Simulation summary

Within GGA-PBEsol, tetragonal As3GeTi2 (P-4m2, #115) is found to have a bulk modulus of 123 GPa.
tetragonal Nb7Ti (I4/mmm, #139) was studied in HSE06 hybrid DFT, where its bulk modulus equals 171 GPa.
Within GGA-PBEsol, cubic MoSi (P2_13, #198) is found to have a bulk modulus of 229 GPa.
tetragonal N4SiY2Zn (I-42m, #121) (on the lattice of ZnY2GeN4) was studied in SevenNet-0 (machine-learned potential), where its bulk modulus equals 112 GPa.
tetragonal Au2MnSc (P4/mmm, #123) was studied in GGA-PBEsol (remark: not the ground state), where its bulk modulus equals 97 GPa.
monoclinic AlPt6Y2 (C2/m, #12) was studied in PET-OMat-S (machine-learned potential), where its bulk modulus equals 153 GPa.
L12 GeNi3 was studied in rVV10, where its bulk modulus equals 182 GPa.
Within r2SCAN meta-GGA, hexagonal NTi (P-6m2, #187) (on the lattice of MoN) is found to have a bulk modulus of 236 GPa. As measured, unstrained NTi (Fm-3m) has a bulk modulus of 292 GPa.
Rh4AgCu (Amm2) was studied in GGA-PBEsol, where its bulk modulus equals 229 GPa.
orthorhombic BaNb2O6 (Pbcn, #60) was studied in MACE-MPA-0 (machine-learned potential), where its bulk modulus equals 71 GPa.
trigonal AcLi3Sb2 (P-3m1, #164) was studied in SevenNet-l3i5 (machine-learned potential), where its bulk modulus equals 39 GPa.
trigonal CsKNaSb (P-3m1, #164) was studied in r2SCAN meta-GGA, where its bulk modulus equals 14 GPa.
Within PET-OMat-S (machine-learned potential), orthorhombic Ag5Pd3 (Amm2, #38) is found to have a bulk modulus of 111 GPa.
Nb2Co3Al (P4/mmm) was studied in PET-OMat-S (machine-learned potential), where its bulk modulus equals 187 GPa.
Within GGA-PBEsol, cubic CdNi2Sc (Fm-3m, #225) (on the lattice of ScPd2Cd) is found to have a bulk modulus of 63 GPa.
tetragonal Au7Co (I4/mmm, #139) was studied in SevenNet-0 (machine-learned potential) (remark: doubtful), where its bulk modulus equals 127 GPa.
Ag2Sb2MnSe6 (C2/m) was studied in r2SCAN meta-GGA, where its bulk modulus equals 49 GPa.
Within MACE-MPA-0 (machine-learned potential), orthorhombic AlNiPdSiSr (Pma2, #28) is found to have a bulk modulus of 79 GPa.
Hf2TiGeO8 (Cmmm) was studied in GGA-PBEsol, where its bulk modulus equals 229 GPa.
triclinic C8H5ClP4 (P-1, #2) was studied in PET-OMat-S+D3(BJ) (machine-learned potential), where its bulk modulus equals 14 GPa.
orthorhombic FePtRuV (Pmmm, #47) was studied in MACE-MPA-0 (machine-learned potential), where its bulk modulus equals 224 GPa.
Within HISS, cubic Te (Pm-3m, #221) is found to have a bulk modulus of 62 GPa. Experimentally, Te (P3121) has a bulk modulus of 23 GPa (298 K).
Within PET-OMat-S (machine-learned potential), tetragonal Al4Ge2La2Ni (I4/mmm, #139) is found to have a bulk modulus of 72 GPa.
hexagonal C9SeSr9Te2 (P-62m, #189) was studied in SevenNet-l3i5 (machine-learned potential), where its bulk modulus equals 47 GPa.
rhombohedral ordered Ga0.2In0.8As0.2P0.8 (R3m, #160) was studied in PET-OMat-S (machine-learned potential), where its bulk modulus equals 59 GPa.
cubic FeIr2Mg (Fm-3m, #225) was studied in GGA-PBEsol, where its bulk modulus equals 215 GPa.
Within r2SCAN meta-GGA, monoclinic P6PtSr (C2/m, #12) is found to have a bulk modulus of 52 GPa.
Within PET-OMat-S (machine-learned potential), orthorhombic CoNi4PtW6 (Amm2, #38) is found to have a bulk modulus of 253 GPa.
Within HSE12, NbIr2 (Fd-3m) is found to have a bulk modulus of 324 GPa.
Within GGA-PBEsol, ZrTa2Fe3 (P4/mmm) is found to have a bulk modulus of 207 GPa.
rhombohedral CuPSSi (R3m, #160) was studied in MACE-MPA-0+D3(BJ) (machine-learned potential), where its bulk modulus equals 95 GPa.
Within DFT-LDA, tetragonal AuPd2Pt (P4/mmm, #123) is found to have a bulk modulus of 237 GPa.